Simulation summary

Q: What does RPBE on rescaled r2SCAN geometries give for a substrate-free layer, 1.74 nm thick, parallel to the (110) plane of TaC [Fm-3m] (11 atomic layers thick, [1-10] transport direction, T = 300 K) (remark: not checked against measurements)?
A: The ballistic conductance divided by width (Gb/W) is 15.3 G₀/nm, the specific ballistic conductance Gb/A is 0.677 ×10¹⁵ S/m², the ballistic G/A as a fraction of the bulk value is 0.639 and the CRTA conductivity divided by the bulk value at identical τ is 0.374.

Task: estimate the RPBE on rescaled r2SCAN geometries result for a substrate-free layer, 1.1 nm thick, parallel to the (100) plane of AuAl2 [Fm-3m] (7 atomic layers thick, Al-terminated top and bottom, current in the [001] direction at 300 K) (remark: not checked against measurements).
Answer: ballistic conductance divided by width (Gb/W) 11.4 G₀/nm, specific ballistic conductance Gb/A 0.794 ×10¹⁵ S/m², ballistic G/A as a fraction of the bulk value 1.09 and CRTA conductivity divided by the bulk value at identical τ 0.909